surface step Al(CH3)2Cl* → Al(CH3)Cl* + CH3* on Al-terminated θ-CuAl2(001) with a preadsorbed dmap coverage of 2.2 nm⁻², 1.83 nm² cell, dmap: 1-dimethylamino-2-propoxide / r2SCAN+rVV10//rev-vdW-DF2 (remark: the same calculation in rev-vdW-DF2 missed its lab check on clean surfaces' barriers; the surface itself rearranges; the layer rearranges into a higher form than its reference, and a lower one may exist; getting through the layer probably has a higher barrier; it binds differently on the clean surface; the clean surface's cell may differ in width) / change in transition-state energy from the clean surface, with both energies relative to the gas 0.64 eV